{"compound": "4H-SnS2", "space_group": "P63mc", "system": "sheet, 2 layers", "experiment": "SnS2 (P-3m1): ionisation energy = 6.44 eV (single crystal, 300 K, slight surface contamination, possible band bending, XPS)", "method": "HSE06@PBE", "E_vac − E_VBM [eV]": 7.3}